Formula & System & Method & Remark & Result \\
\hline
amorphous In-Ga-Zn-O (In:Ga:Zn = 1:4:1) & 12 In atoms, no defects, quench #8 & LAK on r2SCAN geometries & such values missed their lab check, which had only other elements; a learned potential made the glass & overall mean magnitude of the ¹¹⁵In NMR quadrupolar coupling C_Q 166 MHz; mean indium-115 quadrupolar coupling magnitude C_Q for the 3 atoms with 5 oxygen nearest neighbours 170 MHz; mean indium-115 quadrupolar coupling magnitude C_Q for the 7 atoms with 6 oxygen nearest neighbours 151 MHz \\
polar orthorhombic (Pca21) Hf0.25Zr0.75O2 with Si on 3.12% of the cation sites & stress-free, one quasi-random Zr24Hf7SiO64 cell & PBEsol & not checked against measurements & B$_{VRH}$ 197 GPa; arithmetic mean of the Voigt and Reuss shear moduli 95 GPa \\